rev-vdW-DF2 run on Hf3CSb in #63 finished: N(E) within ~0.2 eV of EF = 0.415 states/eV per atom
PET-OMat-S (machine-learned potential) run on AlZn4Pd5 in #123 finished: E_f = -0.63 eV atom⁻¹
r²SCAN+rVV10 run on alpha-CuI2O6, Cu-site Cr, substituted fraction x = 1/4 finished: net spin magnetisation per cell = 5 μB, maximum site-projected spin moment = 2.543 μB
r²SCAN run on ScTeS in Cmcm, I substituting for Te, 1 in 12 finished: N(E) within ~0.4 eV of EF = 0.295 states/eV per atom
WC run on ilmenite-type ZnGeO3 in #148, Zn-site Cr, substituted fraction x = 1/8 (remark: doubtful: it includes the strain energy of another functional's geometry) finished: energy of substitution = 0.61 eV
WC run on delta-Al3Pd2, Al-site W (6-fold site), W doping level: 5.56% finished: N(E) within ~0.4 eV of EF = 0.383 states/eV per atom
rev-vdW-DF2 run on Ba2P in #64, P-site Se, substituted fraction x = 1/8 finished: N(E) within ~0.4 eV of EF = 0.629 states/eV per atom
PBEsol run on USi in Pnma, (010) surface, 3.5 Å film finished: workfunction = 4.51 eV
PBEsol run on ordered YSc2Al0.5In1.5N5 in #5 finished: harmonic mean of the directional hole effective masses = 0.595 m₀, ΔE_mix vs. C2/m YSc2In2N5 and C2/m YSc2Al2N5 = 12.11 meV atom⁻¹
r²SCAN+SOC run on IrBaP(001) in #64, 3.8 Å thick film finished: calculated band gap = 0.59 eV
MS0 run on Al3GaIn3N7 in #8, neutral interstitial N, 42 atoms per supercell, pure elements as reference (remark: doubtful: it includes the strain energy of another functional's geometry) finished: E_form = 3.61 eV
AM05 run on Ni2Pt4Fe3(100) in #12, 15.7 Å thick film finished: N(E) within ~0.2 eV of EF = 1.020 states/eV per atom, spin polarization P close to the Fermi level = -51.19 %, maximum site-projected spin moment = 3.167 μB
PBEsol run on CrPt6In in P4/mmm, Pb substituting for In, 1 in 4 finished: N(E) within ~0.4 eV of EF = 0.926 states/eV per atom, spin polarization P close to the Fermi level = 45.37 %, net spin magnetisation per cell = 9.783 μB, maximum site-projected spin moment = 2.518 μB
r²SCAN run on AuPdRhZr in #47, Pd-site Co, substituted fraction x = 1/8 finished: N(E) within ~0.4 eV of EF = 0.119 states/eV per atom
GAM run on CoBaSi(100) in #129, 7.8 Å thick film finished: net magnetization = 0.11 μB/atom
HSE06+D3(BJ) run on NpO2F2 in #166 (remark: doubtful) finished: harmonic mean of the directional hole effective masses = 7.365 m₀
HSE06 run on K2ScSbTe4 in P2/m, neutral Sb vacancy, 32-atom cell finished: calculated max. energy gap near EF = 1.675 eV
PBEsol run on SrRhAs in P63/mmc finished: N(E) within ~0.2 eV of EF = 0.855 states/eV per atom, Voigt–Reuss–Hill shear modulus = 26.23 GPa, Young's modulus (Voigt–Reuss–Hill average) = 71.02 GPa, elastic stiffness coefficient c11 = 155.6 GPa, elastic stiffness coefficient c12 = 118.3 GPa, elastic stiffness coefficient c13 = 41.73 GPa
LDA run on Cu2Sb2Se5 in #12, sheet, 1 layer thick finished: calculated band gap = 0.00 eV
HISS run on PtTi6Te2 in #189 finished: N(E) within ~0.2 eV of EF = 0.363 states/eV per atom
HSE06 run on MnScCsBr6(11-20) in #149, 3.4 Å thick film finished: net magnetization = 0.56 μB/atom
r²SCAN run on Au4Ti in #12, Ti-site Cr, substituted fraction x = 1/6 finished: energy of substitution = 1.07 eV
PBEsol run on Ag3Pt in #221, Ag-site Au, substituted fraction x = 1/24 finished: N(E) within ~0.4 eV of EF = 0.371 states/eV per atom
HSE06 run on Zn4Ca5Ge(110) in #123, 5.1 Å thick film finished: N(E) within ~0.2 eV of EF = 0.447 states/eV per atom